Computed values

| Crystal | Case | Method | Remark | Bond-averaged H-Rh ICOHP for added H atoms with Rh coordination number 2 [eV] | Average covalent bond order ICOBI between H and Rh for newly added H bonded to 2 Rh |
|---|---|---|---|---|---|
| Rh(100) surface carrying 7.0 adsorbed hydrogen atoms per nm², with no termination before adsorption | 1.15 nm² cell | r2SCAN+rVV10 | from a provisional projection; its electronic state is in doubt | -2.18 | 0.34 |